Calculated properties

1. amorphous In-Ga-Zn oxide (In:Ga:Zn = 3:1:2), O atom (bonded to 1 In, 1 Ga and 1 Zn; to 1 In, 1 Ga and 2 Zn without the defect; 2.85 Å from the defect) at an O vacancy holding one H (charge -1; as H on metal; the missing O was bonded to 1 In and 2 Zn; nearest metals Zn at 1.8 Å, Zn at 2.0 Å, In at 2.1 Å, In at 3.3 Å and Ga at 3.4 Å): r²SCAN (remark: not checked against measurements; a learned potential made the glass; it may ionize in a larger cell; metals trap two of the electrons, and in HSE06 such forms are almost never as stable as charge +1; without the cell's charged background, about 0.2 eV higher per unit of positive charge; with the core hole its sign may differ) initial-state O 1s binding-energy shift (relative to its element's mean in the defect-free film) 0.32 eV, initial-state O 1s binding-energy shift (relative to the same atom without the defect) 0.18 eV
2. an O vacancy with added H near the interface of SiO2 on the polar faces of GaN, 5.8 Å into the amorphous SiO2 from interface 1, the Ga face, (0001), of GaN against SiO2: r²SCAN (remark: one site in one model; shallow levels aren't counted; the passivant doesn't stay bonded at the defect; the defect moves or rebonds away from this site) stable charge with the Fermi level at the VBM of GaN 3 e, stable charge with the Fermi level at the CBM of GaN 1 e
3. O vacancy decorated with 2 H atoms in the interfacial region of amorphous Al<sub>2</sub>O<sub>3</sub> on monolayer WSe<sub>2</sub>, 1.7 Å into the amorphous Al2O3 from interface 1: r2SCAN+rVV10 (remark: one site in one model; a metastable level in HSE06; includes a wider rearrangement of the stack; the same calculation in HSE06 missed its lab check) transition level above valence band of monolayer WSe2 (+2/+1) 1.12 eV
4. silicon (amorphous, hydrogenated, 10 at.% H, cell formula H<sub>12</sub>Si<sub>108</sub>), reaction Si-H + HBr → Si-Br + H2 of one molecule with one Si-H bond, at one 1.49 Å bond picked for a low transition state, with the attacked Si bonded to H at 1.49, Si at 2.32, Si at 2.32 and Si at 2.35 Å, and the leaving H to 1 Si: r2SCAN+rVV10 (remark: a learned potential made the glass; other bonds change too; some cells of the glass have a lower form; the highest of 3 saddles; a higher saddle may lie on the way) zero-point correction to the transition-state energy (relative to the free gas and the empty glass) -0.01 eV
5. aqueous [Cd(H2PO4)2(H2O)4], octahedral, singlet, ligand bound by 2 phosphoryl O, protonated at phosphoryl O ×4; ligand, in any protonation state: phosphate: ωB97M-V/SMD//B3LYP-D4 with no outer waters HOMO energy -10.538 eV, LUMO energy (may be a diffuse state) 0.397 eV, continuum solvation energy -228.9 kJ/mol, dipole moment 17.60 D
6. wurtzite aluminium nitride, Cl on the N site (Cl<sub>N</sub>), net spin 1 μB at charge +1 and 0 μB at charge 0, in a metastable form at charge 0: r²SCAN (remark: such values missed their lab check) relaxation energy (charge +1, from the geometry of charge 0) 1.11 eV, Huang Rhys factor (charge +1, from the geometry of charge 0) 18, effective phonon energy (charge +1, along the +1/0 configuration coordinate) 58 meV, relaxation energy (charge 0, from the geometry of charge +1) 0.78 eV, Huang Rhys factor (charge 0, from the geometry of charge +1) 12, effective phonon energy (charge 0, along the +1/0 configuration coordinate) 58 meV
7. gas-phase dissociation Co(vtms)(CO)(NO) → Co(vtms)(NO) + CO, vtms: vinyltrimethylsilane: r2SCAN-D4//ωB97X-D3(BJ) (remark: not checked against measurements) bond dissociation energy at 0 K 2.01 eV
8. the gas-phase protolysis SiH2IOH + H2O → SiH2(OH)2 + HI: CCSD(T)//ωB97X-D3(BJ) (remark: the same calculation in ωB97M-V missed its lab check on activation energies; its basis overbinds saddles with such heavy atoms, so the barrier is probably too low) activation enthalpy at 298 K (from separated reactants, singlet path) 49.0 kJ/mol